- L11 PtCu (space group R-3m), (10-10) surface, 6.3 Å film: DFT (PBE) mean NN distance 2.588 Å, z_max − z_min of the slab's atomic positions 5.263 Å, shortest interatomic contact 2.541 Å
- rhombohedral AuCrO2 (11-20) surface (space group R-3m), t_film = 7.6 Å: DFT (PBE) electron affinity χ 4.30 eV
- wurtzite InP (space group P63mc), neutral P-on-In antisite, 36-atom cell, P-rich: MACE-MPA-0+D3(BJ) (machine-learned potential) defect formation energy 1.12 eV
- MgZn2CdO4 (space group Pm): DFT (PBEsol) B0 126 GPa
- hexagonal In2GaAlO6 (space group P-6m2), Cd incorporated on the Al sublattice, 1 of 4 replaced: DFT (PBEsol) lattice parameter a 3.332 Å, length of lattice vector c 12.05 Å, average nearest-neighbor distance at the 5-coordinate dopant site 2.132 Å, atomic volume change ΔΩ/Ω0 2.934 %
- rhombohedral HfTaSi2 (11-20) surface (space group R-3m), t_film = 5.5 Å: DFT (PBE) (remark: doubtful: it includes the strain energy of another functional's geometry) surface formation energy 1.97 J m⁻²
- orthorhombic ZrTi3O8 (space group C222), Nb incorporated on the Ti sublattice (site 1 of 2), 1 of 9 replaced: DFT (PBE) lattice parameter a 5.479 Å, b-axis lattice constant 10.01 Å, length of lattice vector c 5.486 Å, average nearest-neighbor distance at the 6-coordinate dopant site 1.999 Å, atomic volume change ΔΩ/Ω0 1.164 %
- WSSe, Bi incorporated on the Se sublattice in a sheet, x_Bi = 25%: MS2 (remark: doubtful: the moment doesn't fit the electron count, so bands are partly filled on this k-mesh) net magnetic moment of the simulation cell (spin only) 0.770 μ_B, largest atomic spin magnetic moment 0.083 μ_B
- In2GaAl3Te6, two-dimensional (2D) nanosheet: revPBE (remark: doubtful: it includes the strain energy of another functional's geometry) alloy formation energy referenced to the corresponding GaAlTe2 and InAlTe2 sheets -0.728 meV per atom
- α-AlF3 (space group R-3c), neutral Al interstitial, 32-atom cell, F-rich: DFT (PBE) (remark: doubtful: it includes the strain energy of another functional's geometry) defect formation energy 21.64 eV
- orthorhombic Ge2Si3 (space group Imm2), Ga incorporated on the Ge sublattice (site 2 of 4), 1 of 12 replaced: r2SCAN meta-GGA (remark: doubtful) substitution energy 0.51 eV
- cubic Cr3Ga (space group Pm-3n): SCAN DOS near EF (about ±0.4 eV) 0.616 states/eV per atom
- trigonal W2S3Se (space group P3m1), neutral W-on-Se antisite defect, 24-atom cell, chemical potentials of the pure elements: rev-vdW-DF2 defect formation energy 5.69 eV
- B3 AlSb (110) surface, t_film = 10.9 Å: DFT (PBEsol) mean NN distance 2.658 Å, z_max − z_min of the slab's atomic positions 9.244 Å, shortest interatomic contact 2.637 Å
- monoclinic AlCl3 (space group C2/m), two-dimensional (2D) nanosheet, N = 2 layers: PBE+D3(BJ) calculated band-gap energy 5.31 eV
- HfTiSi2O8 (space group Imm2): HSE06 hybrid DFT calculated band-gap energy 3.65 eV
- trigonal SrMg2N2 (space group P-3m1), neutral vacancy on the N sublattice, simulation box of 30 atoms: DFT (PBE) (remark: doubtful: the moment doesn't fit the electron count, so bands are partly filled on this k-mesh) net magnetic moment of the simulation cell (spin only) 0.801 μ_B, largest atomic spin magnetic moment 0.058 μ_B
- spinel ZnIn2O4 (space group Fd-3m): r2SCAN meta-GGA ΔHf -1.75 eV per atom
- monoclinic PtNi4 (space group C2/m): EAM (force field) B0 197 GPa
- tetragonal VNbC2 (110) surface (space group P4/mmm), t_film = 6.5 Å: DFT (PBE) mean NN distance 2.097 Å, z_max − z_min of the slab's atomic positions 4.493 Å, shortest interatomic contact 1.976 Å
- trigonal MgGeNSb (space group P3m1), neutral vacancy on the Ge sublattice, simulation box of 36 atoms: DFT (PBE) (remark: doubtful) DOS near EF (about ±0.4 eV) 0.200 states/eV per atom
- tetragonal RbWN2F (space group P4/mmm): DFT (PBE) DOS near EF (about ±0.4 eV) 0.353 states/eV per atom
- trigonal Zr2S3Se (space group P3m1), neutral vacancy on the S sublattice (site 2 of 3), simulation box of 24 atoms: PBE+D3(BJ) average outward movement of the atoms coordinating the defect site 0.210 Å, maximum atomic displacement in the host lattice 0.604 Å
- monoclinic SnPtSSe3 (space group Pm), neutral O interstitial defect, 24-atom cell, chemical potentials of the pure elements: SevenNet-l3i5 (machine-learned potential) (remark: doubtful: it includes the strain energy of another functional's geometry) defect formation energy -0.79 eV